{"compound": "loss of one H atom from adsorbed HCN to the Rh(211) surface, leaving CN* and H*", "method": "optB88-vdW//rev-vdW-DF2", "remark": "not checked against measurements", "surface reaction energy ΔE, each adsorbate in its own cell [eV]": -0.33}
{"compound": "Si(100)-(2×1)-H phase with all dimers doubly occupied as H–Si–Si–H", "system": "band of the Si-H stretch of SiH bonded to three Si (2 modes per cell) at the reacting site before the step Si-H* + MoO2Cl2 → Si-MoO2Cl* + HCl, 1.2 nm² surface cell", "method": "GGA-PBEsol", "mean bond distance of the stretching bonds [Å]": 1.506}
{"compound": "O-site F dopant in amorphous InGaZnO (In/Ga/Zn = 1/1/2)", "system": "first coordination shell of the O site before defect formation: Zn 1.98 Å, In 2.11 Å, Zn 2.13 Å, In 2.21 Å", "method": "DD-PBE0", "remark": "a learned potential made the glass; not checked against measurements; one site in one model", "(+1/-1) level's depth below the conduction band minimum [eV]": -0.70}
{"compound": "shorted MIM capacitor with a wurtzite AlN(0001) dielectric and Al(001) electrodes", "system": "idealized single-domain stack with sharp interfaces, film of 8 cation planes, its in-plane lattice imposed on cubic close-packed Al", "method": "r2SCAN+rVV10", "remark": "not checked against measurements; an electrode reconstructed", "zero-field OOP polarization of the mid-film geometry (layered-hexagonal ref.) [μC/cm²]": 135.4, "displacement field D in the middle of the film [μC/cm²]": 135.5, "εzz at the film center (relative to bulk at the same in-plane lattice) [%]": 0.0}
{"compound": "amorphous In-Ga-Zn oxide (In:Ga:Zn = 3:1:1)", "system": "Zn atom (bonded to 4 O and 1 H; to 4 O without the defect; 1.85 Å from the defect) at interstitial H (charge -1; as H on metal; nearest metals In at 1.8 Å, Zn at 1.9 Å, Ga at 2.7 Å, In at 2.9 Å and In at 3.3 Å)", "method": "HSE06 on r2SCAN geometries", "remark": "such values missed their lab check; a learned potential made the glass; usually not the lowest form at this charge; the sign means little, as η is near 1", "C_Q (e²qQ/h) of ⁶⁷Zn [MHz]": 10.8}
{"compound": "amorphous InGaZnO_x (In/Ga/Zn molar ratio 4/2/3)", "system": "Zn atom (bonded to 5 O at 1.96 to 2.10 Å), defect-free, melt-quenched sample 4", "method": "r²SCAN", "remark": "such values missed their lab check; a learned potential made the glass", "C_Q (e²qQ/h) of ⁶⁷Zn [MHz]": 19.3, "η (EFG)": 0.58}
{"compound": "non-crystalline HfO2 with 6.7 surface OH groups per square nanometer", "system": "reaction O-H* + HfCp2Me2 → O-Hf(C5H5)2Me* + CH4 (HfCp2Me2 = bis(cyclopentadienyl)dimethylhafnium) at a full inhibitor layer of acetic acid (bound by AcOH + OH* → C2H3O2* + H2O; 6.7 per nm²), less one molecule per cell,, surface cell area 1.19 nm²", "method": "optB88-vdW//r2SCAN+rVV10", "remark": "not checked against measurements; a surface atom is drawn up, over an unknown barrier; an unconfirmed saddle; one patch of a glass that a learned potential made", "TS energy relative to separated reactants [eV]": 0.40, "Ea from the adsorbed state [eV]": 1.33, "change in transition-state energy due to the inhibitor (inhibited − uninhibited, most favorable site on each) [eV]": 0.87}
{"compound": "Ga in place of one Ni atom 0.7 Å below the Si-terminated NiSi2(111) surface", "system": "Ga relaxes off the site", "method": "rev-vdW-DF2", "remark": "this method missed its lab check on pure metals", "energy to replace one nickel atom with gallium, referred to gaseous GaH3 less 3/2 H2 and to ferromagnetic solid nickel [eV]": 0.28, "solute segregation energy (zero at the corresponding site 3.8 Å deep, negative where this site is more stable) [eV]": -1.47}
{"compound": "a-In-Ga-O (cation ratio In:Ga = 1:1)", "system": "Ga atom (bonded to 5 O; 2.49 Å from the defect) at interstitial H (charge +1; as a hydroxyl; nearest metals Ga at 2.3 Å, Ga at 2.3 Å, Ga at 2.5 Å, Ga at 2.9 Å and In at 3.2 Å)", "method": "LAK on r2SCAN geometries", "remark": "such values missed their lab check; a learned potential made the glass", "⁷¹Ga QCC (C_Q) [MHz]": 19.4}
{"compound": "Ti(HN(CH3)2)(NH) adsorbed on N/Ti-terminated TiN(100)", "method": "r2SCAN+rVV10//rev-vdW-DF2", "remark": "the same calculation in rev-vdW-DF2 missed its lab check", "E_form using solid Ti and CH4, NH3 and H2 gases as references [eV]": 1.25}
{"compound": "reaction [Ga(H2O)6]³⁺ + N2H4 ⇌ [Ga(N2H5)(OH)(H2O)4]³⁺ + H2O in aqueous solution", "system": "ligand, in any protonation state: hydrazine", "method": "PBE0-D3(BJ)/SMD//B3LYP-D4 with 12 explicit outer waters", "remark": "the same calculation in ωB97M-V/SMD missed its lab check; the method's mean absolute error on like measurements is 2.2 log units", "log10 of the stability constant at 25 °C": 1.6}
{"compound": "amorphous InGaZnO_x (In/Ga/Zn molar ratio 5/1/3)", "system": "Zn atom (bonded to 4 O; to 5 O without the defect; 3.63 Å from the defect) at interstitial H (charge -1; as a hydroxyl; nearest metals Zn at 2.6 Å, In at 2.6 Å, Zn at 3.0 Å, In at 3.0 Å and In at 3.2 Å)", "method": "LAK on r2SCAN geometries", "remark": "such values missed their lab check; a learned potential made the glass; it may ionize in a larger cell; metals trap two of the electrons, and in HSE06 such forms are almost never as stable as charge +1; includes a lasting rearrangement of the glass", "C_Q (e²qQ/h) of ⁶⁷Zn [MHz]": 29.3}
{"compound": "O out-diffusion at the Si-terminated tetragonal WSi2(112) surface", "system": "oxygen overlayer of 9.7 atoms/nm² (8 per cell), most loosely bound atom migrating from its most stable interstitial site in the top 2.15 Å to its most stable adsorption site, others left adsorbed", "method": "rev-vdW-DF2 + harmonic transition-state theory", "remark": "not checked against measurements; the layer reconstructs the surface, and other reconstructions may be lower; metastable, as a structure with another adatom moved lies lower", "log₁₀[k(200 °C)/s⁻¹]": 11.6, "log₁₀[k(300 °C)/s⁻¹]": 11.8, "log₁₀[k(400 °C)/s⁻¹]": 12.0}
{"compound": "isolated H⁰–Nb⁰ atom pair", "system": "lowest-energy spin-unrestricted solution found", "method": "scalar-relativistic r2SCAN", "Nα − Nβ at R = 0.05 Å": 6, "Nα − Nβ at R = 0.07 Å": 6, "Nα − Nβ at R = 0.1 Å": 6, "Nα − Nβ at R = 0.125 Å": 6, "Nα − Nβ at R = 0.15 Å": 6, "Nα − Nβ at R = 0.2 Å": 6}
{"compound": "B- and P-doped silica glass with B:P:Si = 3:2:14 (simulated as Si28B6P4O75)", "system": "reaction P=O + H2O → P(OH)-OH of one molecule with one P=O bond, at one 1.46 Å bond picked for a low product, with the attacked P bonded to 4 O, and the double bond's O to 1 P", "method": "rev-vdW-DF2 on r2SCAN+rVV10 geometries", "remark": "not checked against measurements; the glass is a bond-switching model; other bonds change too", "relative energy ΔE of the reactant complex (free gas + empty glass = 0) [eV]": -0.90}
{"compound": "SrPtAs", "space_group": "P63/mmc", "system": "r2SCAN structure", "method": "r²SCAN", "average carrier speed at the Fermi level [×10⁵ m/s]": 7.08}
{"compound": "reaction CH3N* → CH3* + N* on Si-terminated ZrSi2(021) (axes c < a < b)", "method": "optB88-vdW//rev-vdW-DF2", "remark": "not checked against measurements", "surface reaction energy ΔE, each adsorbate in its own cell [eV]": -0.60}
{"compound": "gaseous SeF", "system": "name: selenium monofluoride", "method": "ωB97M-V without VV10//ωB97X-D3(BJ)", "remark": "not checked against measurements", "mean static electronic polarisability [Å^3]": 4.12}
{"compound": "short-circuited TiN(111)/Hf0.5Zr0.5O2(001)/TiN(111) capacitor with a polar Pca2_1 film and Ti-terminated electrodes", "system": "8 cation planes thick, ordered alloy, rock-salt TiN strained to fit the film, abrupt single-domain model, polarization counted from cubic fluorite, polarized from bottom to top, with one O vacancy between cation planes 3 and 4 from the bottom, on a site that is threefold in the bulk, one per 79 Å², neutral cell", "method": "LDA on r2SCAN+rVV10 geometries", "remark": "not checked against measurements; the film became distorted at an interface", "vacancy formation energy E_f (O2 reference at 0 K, no correction) [eV]": 6.82}
{"compound": "quartz (SiO2)", "space_group": "No. 154", "system": "Si-site Nb (Nb_{Si}), lowest-energy configuration for each charge state", "method": "HSE", "remark": "not checked against measurements", "defect relaxation volume for q = 0 [Å^3]": 17.5}
{"compound": "amorphous InGaZnO_x (In/Ga/Zn molar ratio 4/1/1)", "system": "In atom (bonded to 6 O at 2.09 to 2.32 Å), defect-free, melt-quenched sample 2", "method": "r²SCAN", "remark": "such values missed their lab check, which had only other elements; a learned potential made the glass; the sign means little, as η is near 1", "C_Q (e²qQ/h) of ¹¹⁵In [MHz]": 261, "η (EFG)": 0.98}
{"compound": "amorphous Si3N4, surface groups: 4.3 NH2/nm² + 4.3 NH/nm²", "system": "reaction N-H* + Mo(NMe2)4 → N-Mo(NMe2)3* + HNMe2 (Mo(NMe2)4 = tetrakis(dimethylamido)molybdenum) at a full inhibitor layer of acetic acid (bound by AcOH + NH2* → C2H3O2* + NH3; 4.3 per nm²), less one molecule per cell,, surface cell area 1.16 nm²", "method": "rev-vdW-DF2//r2SCAN+rVV10", "remark": "not checked against measurements; its edge-sharing tetrahedra may be unusually reactive; one patch of a glass that a learned potential made; the slab has a lower form", "TS energy relative to separated reactants [eV]": 1.08, "Ea from the adsorbed state [eV]": 1.76, "change in transition-state energy due to the inhibitor (inhibited − uninhibited, most favorable site on each) [eV]": 1.05, "net reaction energy with reactants and products at infinite separation [eV]": 0.02}
{"compound": "loss of one H atom from adsorbed CCHCH2O to the Co(0001) surface, leaving CCHCHO* and H*", "method": "RPBE//rev-vdW-DF2", "remark": "not checked against measurements", "surface reaction energy ΔE, each adsorbate in its own cell [eV]": -0.32}
{"compound": "isolated C⁰–Ta⁰ atom pair", "system": "lowest electronic state found, relative to the separated-atom limit", "method": "scalar-relativistic r2SCAN", "remark": "not checked against measurements", "energy relative to the separated atoms at R = 0.5 Å [eV]": 665.0, "energy relative to the separated atoms at R = 0.6 Å [eV]": 369.1, "energy relative to the separated atoms at R = 0.7 Å [eV]": 210.2}
{"compound": "atomic F adsorbed on Si-terminated IrSi(011) (axes b < a < c)", "method": "r2SCAN+rVV10//rev-vdW-DF2", "remark": "the same calculation in rev-vdW-DF2 missed its lab check", "surface binding energy of the adsorbate, Eb (negative if bound) [eV]": -5.49, "E_f (vs. HF(g), H2(g)) [eV]": -1.82}
{"compound": "twin boundary on the (323) plane of β-Sn", "method": "r²SCAN", "remark": "not checked against measurements", "Griffith work of fracture of the perfect crystal on the boundary planes [J m⁻²]": 1.01}
{"compound": "In/P co-substituted rutile TiO2 (1 In and 1 P per 8 f.u., each replacing one Ti)", "system": "most stable of the configurations tested, unstressed, monoclinic Cm", "method": "r2SCAN+rVV10", "remark": "not checked against measurements", "effective number of neighbours coordinating phosphorus": 4.9, "largest P displacement magnitude u_max from ideal positions [Å]": 0.38, "average bond length at the In sites [Å]": 2.119, "minimum In bond distance d_min [Å]": 2.096, "effective number of neighbours coordinating indium": 6, "largest In displacement magnitude u_max from ideal positions [Å]": 0.09}
{"compound": "180° DW on (11-20) in wurtzite-type ZnO", "system": "IDB in the armchair configuration", "method": "r2SCAN+rVV10", "remark": "not checked against measurements; small changes of the gap are unreliable", "computed band gap Eg (of a single domain, on the supercell's k-mesh) [eV]": 1.21, "computed band gap Eg (with the walls, on the supercell's k-mesh) [eV]": 1.21, "valence band edge relative to the single-domain value [eV]": 0.03, "CBM relative to the single-domain CBM [eV]": 0.03}
{"compound": "reaction of TaCl5 with Si2H6 to form Ta(SiH3)Cl4 and SiH3Cl in the gas phase", "method": "r2SCAN-D4//ωB97X-D3(BJ)", "remark": "not checked against measurements", "ΔHr(T = 298 K) [kJ/mol]": 42.0}
{"compound": "AlN(0001), with NH2 on three in four of the top Al atoms and NH3 on the rest", "system": "reaction N-H* + Ru(PhEt)(Et-chd) → N-Ru(Et-chd)(PhEt·H)* (Ru(PhEt)(Et-chd) = (1-ethyl-1,4-cyclohexadiene)(ethylbenzene)ruthenium), 1.00 nm² cell, gas at 10 Pa", "method": "transition-state theory on r2SCAN+rVV10", "remark": "this method missed its lab check on sticking probabilities; a lower path may exist; crowded by its periodic images; includes a surface proton's move; the polar slab has an unscreened field; the product can fall back, so it assumes a further step that takes 1 s; with estimated vibrations", "log10 of the net turnover frequency in s⁻¹ at 150 °C, neglecting competing reactions": -30.2, "log10 of the net turnover frequency in s⁻¹ at 250 °C, neglecting competing reactions": -26.4, "log10 of the net turnover frequency in s⁻¹ at 350 °C, neglecting competing reactions": -24.8, "log10 of the net turnover frequency in s⁻¹ at 450 °C, neglecting competing reactions": -23.7}
{"compound": "reaction Co(iPr-amd)* + H* → Co* + HiPr-amd* on Co/Si-terminated CoSi(100)", "system": "HiPr-amd: N,N'-diisopropylacetamidine, iPr-amd: N,N'-diisopropylacetamidinate", "method": "harmonic transition-state theory on optB88-vdW//rev-vdW-DF2", "remark": "the same calculation in rev-vdW-DF2 missed its lab check on barriers; only an estimate, as no saddle converged", "log10 of the forward rate constant in site⁻¹ s⁻¹ at 200 °C and unit coverages": -6.5, "log10 of the forward rate constant in site⁻¹ s⁻¹ at 300 °C and unit coverages": -2.9, "log10 of the forward rate constant in site⁻¹ s⁻¹ at 400 °C and unit coverages": -0.3, "log10 of the backward rate constant in site⁻¹ s⁻¹ at 300 °C and unit coverages": 4.1}
{"compound": "EtCpH* → EtCp* + H* on the Mo(110) surface", "system": "EtCpH: 1-ethylcyclopentadiene", "method": "harmonic transition-state theory on r2SCAN+rVV10//rev-vdW-DF2", "remark": "the same calculation in rev-vdW-DF2 missed its lab check on barriers", "decadic logarithm of the forward rate coefficient in s⁻¹ at 200 °C": 11.3, "decadic logarithm of the forward rate coefficient in s⁻¹ at 300 °C": 11.6, "decadic logarithm of the forward rate coefficient in s⁻¹ at 400 °C": 11.9, "log10 of the backward rate constant in site⁻¹ s⁻¹ at 300 °C and unit coverages": 3.5, "log10 of the reactive sticking probability at 300 °C": 0.0}